TaVPt8 (space group Cmmm); rMS-RPBEl (remark: doubtful: it includes the strain energy of another functional's geometry); formation energy from the elements: -0.37 eV atom⁻¹
Ca₄TiSiO₈ (space group Cmmm); SevenNet-0 (machine-learned potential); average volume per atom: 11.7 Å^3/atom